{"formula": "β-Ga2O3:Zr (C2/m) with [Zr] = 1.6×10²¹ cm⁻³ (4.17% of the Ga sites)", "case": "periodic array of neutral dopants, site beside 6 O, at the undoped r2SCAN lattice, site symmetry m, no spin-orbit coupling", "xc": "r²SCAN", "remark": "not checked against measurements", "v_doped/v_undoped (band velocity at the Fermi surface, supercell folding corrected)": 0.99, "unfolded spectral weight at the Fermi level [%]": 96, "fraction of the band's weight on zirconium at the Fermi surface [%]": 0.9, "site-projected band weight at the Fermi surface (replaced atom, before doping) [%]": 2.0}
{"formula": "polar Pca2₁ phase of HfO2 with 12.5 cat.% Ga and 12.5 cat.% Nb", "case": "stress-free, one quasi-random Hf24Ga4Nb4O64 cell, single domain, axis 1 the long one and 3 along the polarization as counted from fluorite", "xc": "r²SCAN", "remark": "not checked against measurements; functionals disagree widely", "e33 [C m⁻²]": -2.84}
{"formula": "HCl on fluorinated monoclinic HfO2(-111) with 18.3 F/nm²", "case": "coverage 0.76 per nm², intact", "xc": "RPA+rSE@PBEsol//r2SCAN+rVV10", "remark": "not checked against measurements; the surface is metastable, as it has a lower form; a bond of the surface opens", "E_slab+ads − E_slab − E_ads,free [eV]": -0.36}
{"formula": "low-density non-crystalline InGaZnO4 (mass density 4.75 g/cm³)", "case": "In atom (bonded to 5 O; 3.33 Å from the defect) at interstitial H (charge -1; as H on metal; nearest metals In at 1.7 Å, In at 3.0 Å, Ga at 3.2 Å, In at 3.3 Å and Zn at 3.6 Å)", "xc": "r²SCAN", "remark": "such values missed their lab check, which had only other elements; a learned potential made the glass; usually not the lowest form at this charge", "C_Q(¹¹⁵In) [MHz]": 226, "asymmetry parameter of the nuclear quadrupole interaction": 0.75}
{"formula": "HCOOH(ads) → HCOO(ads) + H(ads) on Mo(110) at a F precoverage of 10.7 nm⁻²", "case": "1.12 nm² cell", "xc": "harmonic transition-state theory on RPBE//rev-vdW-DF2", "remark": "the layer rearranges into a higher form than its reference, and a lower one may exist; the layer has a lower arrangement that the search missed; the barrier may be too high, as the path starts above the reactants' lowest state", "log10 of the rate constant of the forward reaction in s⁻¹ at 200 °C": 7.7, "log10 of the rate constant of the forward reaction in s⁻¹ at 300 °C": 8.8, "log10 of the rate constant of the forward reaction in s⁻¹ at 400 °C": 9.6, "log₁₀(k_−1/s⁻¹), reverse step, per site with θ = 1 for each reacting adsorbate, T = 300 °C": -0.2}
{"formula": "clean α-Al2O3(0001)", "case": "Cl atom (bonded to Hf) of intact adsorbed HfCl4, coverage 0.73 per nm²", "xc": "r2SCAN on r2SCAN+rVV10 geometries", "remark": "at best metastable, as a reacted form is lower", "Bader charge on Cl in the ground state [e]": -0.63, "Bader charge on core-ionised Cl, counting the hole's positive charge [e]": 0.06, "number of electrons gained by the adsorbate on core-hole formation from Bader analysis, which overestimates the charge transfer": 0.19}
{"formula": "*Al(CH3)2F → *Al(CH3)2 + *F on Al3Ti(110) (Al-terminated)", "xc": "rev-vdW-DF2", "remark": "this method missed its lab check; further bonds break past the saddle", "forward barrier E_a,fwd, referenced to the adsorbed reactant [eV]": 0.63, "E_a,app (from the gas-phase reactant) [eV]": -0.70}
{"formula": "Si(100) slab with H surface coverage of 5.1 atoms per square nanometre, built from the bare p(2×2) surface with buckled dimers", "case": "removal of one surface atom as SiH4(g), 1.18 nm² cell", "xc": "HSE06//r2SCAN+rVV10", "remark": "not checked against measurements; an upper bound", "energy of removal at the most favourable site found, using surface ligands where any are needed [eV]": 5.86}